DFT results

1. monoclinic ScAlSe₂O₆F₂ (Pm): optB88-vdW calculated energy band gap 3.81 eV